DFT results

Task: estimate the PET-OMat-S+D3(BJ) (machine-learned potential) result for In<sub>4</sub>Ga<sub>2</sub>TeSe<sub>5</sub> (Cm, no. 8) (remark: without LO-TO splitting).
Answer: top zone-centre optical mode 249 cm-1

Q: What does PET-OMat-S+D3(BJ) (machine-learned potential) give for YSc<sub>3</sub>InN<sub>5</sub> (I4mm, no. 107) (remark: without LO-TO splitting)?
A: The top zone-centre optical mode is 632 cm-1.

Q: What does EAM (force field) give for W<sub>2</sub>Mo<sub>5</sub> (R-3m, no. 166) (remark: without LO-TO splitting)?
A: The top zone-centre optical mode is 255 cm-1.

Q: What does LDA give for TiSn<sub>2</sub>S<sub>6</sub> (C2/m, no. 12) (remark: without LO-TO splitting)?
A: The top zone-centre optical mode is 350 cm-1.

Task: estimate the PBE result for MgZn4S5 (R3m) (remark: without LO-TO splitting).
Answer: top zone-centre optical mode 384 cm-1

Q: What does PET-OMat-S (machine-learned potential) give for Ta<sub>2</sub>NbSi<sub>6</sub> (C222, no. 21) (remark: without LO-TO splitting)?
A: The top zone-centre optical mode is 394 cm-1.

Q: What does MACE-MPA-0+D3(BJ) (machine-learned potential) give for Mo<sub>3</sub>S<sub>4</sub>Se<sub>2</sub> (Cm, no. 8) (remark: without LO-TO splitting)?
A: The top zone-centre optical mode is 452 cm-1.

Task: estimate the SevenNet-0 (machine-learned potential) result for SnSi<sub>4</sub>C<sub>3</sub>Ge<sub>2</sub> (R3m, no. 160) (remark: without LO-TO splitting).
Answer: top zone-centre optical mode 796 cm-1

Task: estimate the EAM (force field) result for Fe<sub>2</sub>PtPd (I4/mmm, no. 139) (remark: without LO-TO splitting).
Answer: top zone-centre optical mode 247 cm-1

Q: What does PBE give for Cu<sub>2</sub>InGaO<sub>4</sub> (P-3m1, no. 164) (remark: without LO-TO splitting)?
A: The top zone-centre optical mode is 692 cm-1.

Task: estimate the MACE-MPA-0 (machine-learned potential) result for In<sub>2</sub>Ga<sub>2</sub>AlP<sub>5</sub> (R3m, no. 160) (remark: without LO-TO splitting).
Answer: top zone-centre optical mode 423 cm-1

Q: What does PBEsol give for CoNiB<sub>2</sub> (Pmn2<sub>1</sub>, no. 31) (remark: without LO-TO splitting)?
A: The top zone-centre optical mode is 777 cm-1.

Q: What does PET-OMAD-S+D3(BJ) (machine-learned potential) give for InGaSe2 (R3m) (remark: without LO-TO splitting)?
A: The top zone-centre optical mode is 269 cm-1.

Task: estimate the MACE-MPA-0 (machine-learned potential) result for TiSiN2O (Cc) (remark: without LO-TO splitting).
Answer: top zone-centre optical mode 815 cm-1

Task: estimate the PET-OMat-S (machine-learned potential) result for Fe<sub>4</sub>Ni (I4/m, no. 87) (remark: without LO-TO splitting).
Answer: top zone-centre optical mode 286 cm-1

Task: estimate the SevenNet-0 (machine-learned potential) result for ScVGe<sub>4</sub> (F222, no. 22) (remark: without LO-TO splitting).
Answer: top zone-centre optical mode 275 cm-1

Task: estimate the PBE result for Al3N2P (Imm2) (remark: without LO-TO splitting).
Answer: top zone-centre optical mode 636 cm-1

Q: What does MACE-MPA-0 (machine-learned potential) give for Ga<sub>5</sub>AsSb<sub>4</sub> (I-4, no. 82) (remark: without LO-TO splitting)?
A: The top zone-centre optical mode is 221 cm-1.

Task: estimate the EAM (force field) result for TaW<sub>3</sub>Ag (Cm, no. 8) (remark: without LO-TO splitting).
Answer: top zone-centre optical mode 206 cm-1

Task: estimate the PET-MAD-S 1.6 (machine-learned potential) result for Na<sub>3</sub>HF<sub>2</sub> (C2/m, no. 12) (remark: without LO-TO splitting).
Answer: top zone-centre optical mode 845 cm-1

Q: What does PBEsol give for TiMoN<sub>2</sub>O<sub>2</sub> (C2/m, no. 12) (remark: without LO-TO splitting)?
A: The top zone-centre optical mode is 968 cm-1.

Task: estimate the PBE+D3(BJ) result for ZrSn<sub>2</sub>PtSe<sub>8</sub> (P2/m, no. 10) (remark: without LO-TO splitting).
Answer: top zone-centre optical mode 232 cm-1

Q: What does MACE-MPA-0 (machine-learned potential) give for Ti3NbN4 (P4/mmm) (remark: without LO-TO splitting)?
A: The top zone-centre optical mode is 522 cm-1.

Task: estimate the PET-MAD-S 1.6 (machine-learned potential) result for BeGeAs<sub>2</sub> (R3m, no. 160) (remark: without LO-TO splitting).
Answer: top zone-centre optical mode 525 cm-1

Task: estimate the PBE result for ZnSiN<sub>2</sub> (R3m, no. 160) (remark: without LO-TO splitting).
Answer: top zone-centre optical mode 985 cm-1

Task: estimate the MEAM (force field) result for MnFe<sub>2</sub>Ni<sub>3</sub> (Pmmm, no. 47) (remark: without LO-TO splitting).
Answer: top zone-centre optical mode 267 cm-1

Task: estimate the PBEsol result for In<sub>2</sub>GaSb<sub>3</sub> (Imm2, no. 44) (remark: without LO-TO splitting).
Answer: top zone-centre optical mode 208 cm-1

Q: What does PET-OMat-S+D3(BJ) (machine-learned potential) give for Hf<sub>3</sub>Zr<sub>2</sub>S<sub>9</sub>Se (Cm, no. 8) (remark: without LO-TO splitting)?
A: The top zone-centre optical mode is 338 cm-1.

Task: estimate the SevenNet-l3i5 (machine-learned potential) result for YNbO4 (P2/c) (remark: without LO-TO splitting).
Answer: top zone-centre optical mode 771 cm-1
In experiments on YNbO4 (M fergusonite (monoclinic), C2/c), the highest zone-centre phonon is 832 cm⁻¹ (Raman-active modes only, Raman spectroscopy).

Task: estimate the EAM (force field) result for Co2PtAl (Pmmm) (remark: without LO-TO splitting).
Answer: top zone-centre optical mode 299 cm-1

Q: What does MACE-MPA-0 (machine-learned potential) give for Li<sub>2</sub>AuNiO<sub>4</sub> (I-4m2, no. 119) (remark: without LO-TO splitting)?
A: The top zone-centre optical mode is 545 cm-1.

Task: estimate the PBEsol result for Cd<sub>5</sub>S<sub>2</sub>Se<sub>2</sub>Te (I-4m2, no. 119) (remark: without LO-TO splitting).
Answer: top zone-centre optical mode 266 cm-1